Calculated properties

crystal; space group; method; n-type doping limit (E_CBM − EF) [eV]; VBM-referenced Fermi energy at the hole-doping limit [eV]
AuCaO2; #12; the study of doping limits (r²SCAN, against HSE06's band edges); 0.98; 1.24